DFT results

crystal, case, functional, remark, ΔE_rxn per atom removed (overall reaction) [eV]
"chlorinated monoclinic HfO2(-111), with 9.2 Cl per nm²", "reaction Hf* + 4 Cl* + HCOOH(g) → Hf vacancy + HfCl3(HCOO)(g) + HCl(g) at a top Hf atom (originally bonded to 4 O and 3 Cl), 1.31 nm² cell", RPBE//r2SCAN+rVV10, r2SCAN+rVV10 missed its lab check on which materials etch; includes the strain of a crowded layer; may include a rearrangement of the surface, -2.14